At the r2SCAN+rVV10 level, a rearranged form of amorphous Ta2O5 with OH, after adsorbing 6.3 HCl per nm² (1.27 nm² cell) (remark: a rebuilt layer, which a real surface needn't reach; one patch of a glass that a learned potential made; the starting surface has a lower form) shows a ⟨q_Bader⟩, added H, CN_O = 1 of 0.64 e and a mean H-O bond distance for added H coordinated to 1 O of 0.999 Å.
At the r2SCAN+rVV10 level, initially bare tetragonal SrTiO3(001), SrO-ended, after adsorbing 2.5 HCl per nm² (1.21 nm² cell) shows a ⟨q_Bader⟩, added Cl, CN_Sr = 2 of -0.80 e and a mean Cl-Sr bond distance for added Cl coordinated to 2 Sr of 2.949 Å.
At the r2SCAN+rVV10 level, initially unpassivated ruthenium (10-10) surface with bromine adsorbed to an areal density of 13.1 atoms/nm² (surface unit cell of 0.92 nm²) (remark: a rebuilt layer, which a real surface needn't reach; r2SCAN+rVV10's magnetism here may be an artefact) shows a ⟨q_Bader⟩, added Br, CN_Ru = 3 of -0.27 e and a mean Br-Ru bond distance for added Br coordinated to 3 Ru of 2.559 Å.
At the r2SCAN+rVV10 level, Si(100)-(2×1), with one Br on each dimer atom, after replacing 3.4 Br per nm² by F (1.18 nm² cell) shows a ⟨q_Bader⟩, added F, CN_Si = 1 of -0.88 e and a mean F-Si bond distance for added F coordinated to 1 Si of 1.601 Å.
At the r2SCAN+rVV10 level, initially unpassivated gold (111) surface with chlorine adsorbed to an areal density of 13.7 atoms/nm² (surface unit cell of 0.87 nm²) (remark: a rebuilt layer, which a real surface needn't reach) shows a ⟨q_Bader⟩, added Cl, CN_Au = 1 of -0.29 e and a mean Cl-Au bond distance for added Cl coordinated to 1 Au of 2.263 Å.
According to r2SCAN+rVV10, initially unpassivated iridium (100) surface with nitrogen adsorbed to an areal density of 10.2 atoms/nm² (surface unit cell of 1.18 nm²) (remark: a rebuilt layer, which a real surface needn't reach) has a ⟨q_Bader⟩, added N, CN_Ir = 3 of -0.78 e and a mean N-Ir bond distance for added N coordinated to 3 Ir of 1.946 Å.
At the r2SCAN+rVV10 level, 4H-SiC(000-1), with one H on each top C atom, after adsorbing 4.1 HCl per nm² (0.98 nm² cell) (remark: a rebuilt layer, which a real surface needn't reach; on the hexagonally stacked one of this polytype's two terraces) shows a ⟨q_Bader⟩, added H, CN_C = 1 of -0.02 e and a mean H-C bond distance for added H coordinated to 1 C of 1.085 Å.
According to r2SCAN+rVV10, pristine p(2×2)-reconstructed Si0.5Ge0.5(100) slab with tilted dimers after H adsorption at 13.1 per nm² (surface unit cell of 1.23 nm²) (remark: a rebuilt layer, which a real surface needn't reach; one random arrangement of the alloy) has a ⟨q_Bader⟩, added H, CN_Si = 1 of -0.68 e and a mean H-Si bond distance for added H coordinated to 1 Si of 1.487 Å.